Simulation summary

* Rb<sub>2</sub>HgTe (Fm-3m, No. 225): PBEsol (remark: doubtful) effective mass of electrons 0.37 m₀